Computed values

According to r²SCAN+rVV10, Ca$_6$PtAs$_2$ (P$\bar{6}$2m) has a V$_{zz}$(As) of 2.27 ×10²¹ V/m², an EFG asymmetry (As) of 0.00, an abs(C$_Q$) for As of 17.1 MHz and an As NQR frequency ν$_{NQR}$ (highest line) of 8.55 MHz.

According to r²SCAN, HfRhPdGa (I$\bar{4}$m2) has a V$_{zz}$(Hf) of -4.10 ×10²¹ V/m², an EFG asymmetry (Hf) of 0.00, an abs(C$_Q$) for Hf of 334 MHz, a Hf NQR frequency ν$_{NQR}$ (highest line) of 71.6 MHz, a V$_{zz}$(Rh) of -4.60 ×10²¹ V/m² and an EFG asymmetry (Rh) of 0.00.

According to r²SCAN+rVV10, Na$_2$Ga$_2$Te$_3$Se (C2) has a V$_{zz}$(Na) of 0.96 ×10²¹ V/m², an EFG asymmetry (Na) of 0.41, an abs(C$_Q$) for Na of 2.43 MHz, a Na NQR frequency ν$_{NQR}$ (highest line) of 1.25 MHz, a V$_{zz}$(Ga) of 3.21 ×10²¹ V/m² and an EFG asymmetry (Ga) of 0.09.

At the r²SCAN level, La$_3$Ru$_4$Ga$_4$ (I$\bar{4}$3m) shows a V$_{zz}$(La) of -18.6 ×10²¹ V/m², an EFG asymmetry (La) of 0.00, an abs(C$_Q$) for La of 92.4 MHz, a La NQR frequency ν$_{NQR}$ (highest line) of 19.8 MHz, a V$_{zz}$(Ru) of -5.52 ×10²¹ V/m² and an EFG asymmetry (Ru) of 0.00.

According to r²SCAN, Rh3PdSn2 (Pmc21) has a V$_{zz}$(Pd) of -4.60 ×10²¹ V/m², an EFG asymmetry (Pd) of 0.14, an abs(C$_Q$) for Pd of 73.4 MHz and a Pd NQR frequency ν$_{NQR}$ (highest line) of 21.9 MHz.

According to r²SCAN+rVV10, RbNaTl$_2$Cl$_8$ (I$\bar{4}$) has a V$_{zz}$(Rb) of -0.23 ×10²¹ V/m², an EFG asymmetry (Rb) of 0.00, an abs(C$_Q$) for Rb of 0.743 MHz, a Rb NQR frequency ν$_{NQR}$ (highest line) of 0.371 MHz, a V$_{zz}$(Na) of 0.175 ×10²¹ V/m² and an EFG asymmetry (Na) of 0.00.

At the r²SCAN level, Sr$_2$Pd$_3$CuGa$_4$ (P$\bar{4}$m2) shows a V$_{zz}$(Sr) of 1.49 ×10²¹ V/m², an EFG asymmetry (Sr) of 0.14, an abs(C$_Q$) for Sr of 11.0 MHz, a Sr NQR frequency ν$_{NQR}$ (highest line) of 1.83 MHz, a V$_{zz}$(Cu) of 3.47 ×10²¹ V/m² and an EFG asymmetry (Cu) of 0.00.

According to r²SCAN, Ca2Pt3Ge4 (Cmce) has a V$_{zz}$(Ca) of -1.56 ×10²¹ V/m², an EFG asymmetry (Ca) of 0.90, an abs(C$_Q$) for Ca of 1.53 MHz and a Ca NQR frequency ν$_{NQR}$ (highest line) of 0.300 MHz.